Simulation summary

gas-phase formation of TaH3Cl2 and SiH3CH3 from TaH2(CH3)Cl2 and SiH4 via ligand exchange
functional: ωB97X-D3(BJ)
internuclear separation of the reacting Ta–C bond in the first reactant: 2.12 Å
Mayer bond order of the reacting Ta-C bond in the first reactant: 1.11
Hirshfeld atomic charge on tantalum in reactant 1: 0.59 e
length of the silicon–hydrogen bond that reacts in the second reactant: 1.48 Å
second-reactant Mayer bond order for the Si–H bond that undergoes reaction: 0.96
silicon partial charge in reactant 2 (Hirshfeld scheme): 0.29 e

the transition state of the gas-phase protolysis Ta(CH3)3Cl2 + HBr → Ta(CH3)2BrCl2 + CH4, singlet path
functional: ωB97X-D3(BJ)
r_Ta–C (breaking bond): 2.28 Å
Mayer bond index of the breaking Ta···C bond: 0.85
r_H–Br (breaking bond): 1.55 Å
Mayer bond index of the breaking H···Br bond: 0.68
r(Ta–Br) for the bond being formed: 3.04 Å
MBO of the forming Ta–Br bond: 0.32